Calculated properties

A pair made of a monovacancy and P at a substitutional site in germanium-I (at the measured lattice, charge 0, spin 1/2, about Cs symmetry, nucleus: Ge with 4 Ge at 2.44 to 2.48 Å, 2.48 Å from the atom with the most spin, mean of 2 alike) was studied in DD-PBE0 on HSE06 geometries (remark: probably depends on the cell's size; sensitive to the k-mesh; rough, as it's sensitive to the k-mesh; the isotropic part lacks core polarization), where its a_iso(⁷³Ge) equals -6.76 MHz and its ⁷³Ge axial hyperfine parameter b (defined by A∥ = a + 2b) equals -2.11 MHz.
Within r2SCAN on HSE06 geometries, a Mn interstitial defect in zinc-blende SiGe in F-43m (an ordered alloy, charge +1, spin 2, about C3v symmetry, nucleus: Ge with 4 Si at 2.39 to 2.40 Å, 4.9 Å from the atom with the most spin, mean of 3 alike) (remark: the isotropic part lacks core polarization) is found to have an a_iso(⁷³Ge) of -1.84 MHz and a ⁷³Ge axial hyperfine parameter b (defined by A∥ = a + 2b) of -0.36 MHz.
Within HSE, a pair made of an O vacancy and Ga replacing Ge in rutile germanium dioxide in P42/mnm (charge 0, spin 1/2, about Cs symmetry, nucleus: Ge with 6 O at 1.88 to 1.90 Å, 3.41 Å from the atom with the most spin) (remark: this charge is never the stable one; the isotropic part lacks core polarization) is found to have an a_iso(⁷³Ge) of -37.8 MHz and a ⁷³Ge axial hyperfine parameter b (defined by A∥ = a + 2b) of -1.23 MHz.